monoclinic Pd3CuZn6 [P21/m]
functional: r2SCAN meta-GGA
mean Bader basin volume (Pd): 17.0 Å³
mean Bader basin volume (Cu): 12.8 Å³
mean Bader basin volume (Zn): 12.2 Å³

orthorhombic HfWO4 [Cmmm]
functional: r2SCAN+U
mean Bader basin volume (Hf): 10.0 Å³
mean Bader basin volume (W): 11.3 Å³
mean Bader basin volume (O): 13.0 Å³

orthorhombic Sc6Ni2Ag [Immm]
functional: r2SCAN meta-GGA
mean Bader basin volume (Sc): 15.2 Å³
mean Bader basin volume (Ni): 25.6 Å³
mean Bader basin volume (Ag): 36.5 Å³

orthorhombic Nb4W3Mo [Pmmm]
functional: r2SCAN meta-GGA
mean Bader basin volume (Nb): 14.5 Å³
mean Bader basin volume (W): 19.4 Å³
mean Bader basin volume (Mo): 17.9 Å³

C7H15ClN2O4 [P1]
functional: r2SCAN+rVV10
mean Bader basin volume (C): 7.8 Å³
mean Bader basin volume (H): 5.6 Å³
mean Bader basin volume (O): 16.9 Å³
mean Bader basin volume (N): 9.9 Å³
mean Bader basin volume (Cl): 5.4 Å³

Sc2Mo4Cu3C3 [C2/c]
functional: r2SCAN meta-GGA
mean Bader basin volume (Sc): 10.8 Å³
mean Bader basin volume (Mo): 14.3 Å³
mean Bader basin volume (Cu): 16.7 Å³
mean Bader basin volume (C): 10.6 Å³

trigonal KPrCr2O8 [P-3m1]
functional: r2SCAN meta-GGA
mean Bader basin volume (K): 20.5 Å³
mean Bader basin volume (Pr): 18.6 Å³
mean Bader basin volume (Cr): 7.3 Å³
mean Bader basin volume (O): 19.3 Å³

monoclinic In2UBr2Cl4 [C2/m]
functional: r2SCAN+U
mean Bader basin volume (In): 34.1 Å³
mean Bader basin volume (U): 19.4 Å³
mean Bader basin volume (Br): 40.5 Å³
mean Bader basin volume (Cl): 32.7 Å³

rhombohedral Mg4AuZn3 [R-3m]
functional: r2SCAN meta-GGA
mean Bader basin volume (Mg): 6.1 Å³
mean Bader basin volume (Au): 34.9 Å³
mean Bader basin volume (Zn): 26.4 Å³

monoclinic Hf2NiSi [P21/m]
functional: r2SCAN meta-GGA
mean Bader basin volume (Hf): 14.6 Å³
mean Bader basin volume (Ni): 18.0 Å³
mean Bader basin volume (Si): 20.1 Å³

hexagonal Th7Pt3 [P63mc]
functional: r2SCAN meta-GGA
mean Bader basin volume (Th): 27.8 Å³
mean Bader basin volume (Pt): 29.6 Å³

V8CrMn2 [C2/m]
functional: r2SCAN meta-GGA
mean Bader basin volume (V): 12.2 Å³
mean Bader basin volume (Cr): 14.2 Å³
mean Bader basin volume (Mn): 14.7 Å³

monoclinic BaSc2F8 [C2]
functional: r2SCAN meta-GGA
mean Bader basin volume (Ba): 24.6 Å³
mean Bader basin volume (Sc): 8.2 Å³
mean Bader basin volume (F): 15.2 Å³

tetragonal Sc5Pd4Sn [P4/mmm]
functional: r2SCAN meta-GGA
mean Bader basin volume (Sc): 11.3 Å³
mean Bader basin volume (Pd): 25.1 Å³
mean Bader basin volume (Sn): 31.4 Å³

orthorhombic CaAuZnGa2 [Imm2]
functional: r2SCAN meta-GGA
mean Bader basin volume (Ca): 14.3 Å³
mean Bader basin volume (Au): 28.0 Å³
mean Bader basin volume (Zn): 16.5 Å³
mean Bader basin volume (Ga): 19.5 Å³

tetragonal ScMg6Zr [P4/mmm]
functional: r2SCAN meta-GGA
mean Bader basin volume (Sc): 18.5 Å³
mean Bader basin volume (Mg): 17.3 Å³
mean Bader basin volume (Zr): 57.9 Å³

Zr4MoPd3 [P4/mmm]
functional: r2SCAN meta-GGA
mean Bader basin volume (Zr): 14.7 Å³
mean Bader basin volume (Mo): 21.8 Å³
mean Bader basin volume (Pd): 22.7 Å³

Cu6Au5Sb [Immm]
functional: r2SCAN meta-GGA
mean Bader basin volume (Cu): 11.3 Å³
mean Bader basin volume (Au): 18.6 Å³
mean Bader basin volume (Sb): 19.4 Å³

NaAuS2 [P21/c]
functional: r2SCAN meta-GGA
mean Bader basin volume (Na): 9.6 Å³
mean Bader basin volume (Au): 21.0 Å³
mean Bader basin volume (S): 27.3 Å³

orthorhombic Sc5Ru6Al [Immm]
functional: r2SCAN meta-GGA
mean Bader basin volume (Sc): 9.8 Å³
mean Bader basin volume (Ru): 22.1 Å³
mean Bader basin volume (Al): 7.5 Å³

orthorhombic Y2Cu3Ga [Fmmm]
functional: r2SCAN meta-GGA
mean Bader basin volume (Y): 15.9 Å³
mean Bader basin volume (Cu): 19.8 Å³
mean Bader basin volume (Ga): 22.4 Å³

monoclinic Na2MnCr2Se6 [C2/m]
functional: r2SCAN meta-GGA
mean Bader basin volume (Na): 9.8 Å³
mean Bader basin volume (Mn): 10.4 Å³
mean Bader basin volume (Cr): 10.6 Å³
mean Bader basin volume (Se): 32.0 Å³

tetragonal Fr2NbAt6 [I4/mmm]
functional: r2SCAN+rVV10
mean Bader basin volume (Fr): 44.1 Å³
mean Bader basin volume (Nb): 16.6 Å³
mean Bader basin volume (At): 51.6 Å³

Sr5NpN5 [C2]
functional: r2SCAN meta-GGA
mean Bader basin volume (Sr): 19.6 Å³
mean Bader basin volume (Np): 16.6 Å³
mean Bader basin volume (N): 18.1 Å³

orthorhombic Ta2NbRh3 [Pmma]
functional: r2SCAN meta-GGA
mean Bader basin volume (Ta): 13.9 Å³
mean Bader basin volume (Nb): 13.5 Å³
mean Bader basin volume (Rh): 17.5 Å³

delafossite EuCuO2
functional: r2SCAN+U
mean Bader basin volume (Eu): 15.8 Å³
mean Bader basin volume (Cu): 20.4 Å³
mean Bader basin volume (O): 14.6 Å³

orthorhombic MnSc2NpO8 [Cmmm]
functional: r2SCAN+U
mean Bader basin volume (Mn): 6.9 Å³
mean Bader basin volume (Sc): 8.4 Å³
mean Bader basin volume (Np): 14.0 Å³
mean Bader basin volume (O): 13.0 Å³

Sr6In5 [Immm]
functional: r2SCAN meta-GGA
mean Bader basin volume (Sr): 24.0 Å³
mean Bader basin volume (In): 51.2 Å³

rhombohedral CaMg2AgAu4 [R-3m]
functional: r2SCAN meta-GGA
mean Bader basin volume (Ca): 13.3 Å³
mean Bader basin volume (Mg): 6.3 Å³
mean Bader basin volume (Ag): 17.1 Å³
mean Bader basin volume (Au): 28.7 Å³

rhombohedral Sr4Ce3PaN8 [R-3m]
functional: r2SCAN meta-GGA
mean Bader basin volume (Sr): 17.7 Å³
mean Bader basin volume (Ce): 17.5 Å³
mean Bader basin volume (Pa): 17.2 Å³
mean Bader basin volume (N): 16.8 Å³

MnPtSbO6 [Pc]
functional: r2SCAN+U
mean Bader basin volume (Mn): 7.7 Å³
mean Bader basin volume (Pt): 12.4 Å³
mean Bader basin volume (Sb): 9.2 Å³
mean Bader basin volume (O): 11.6 Å³

orthorhombic YCo5Ga7 [Imm2]
functional: r2SCAN meta-GGA
mean Bader basin volume (Y): 14.4 Å³
mean Bader basin volume (Co): 12.9 Å³
mean Bader basin volume (Ga): 14.6 Å³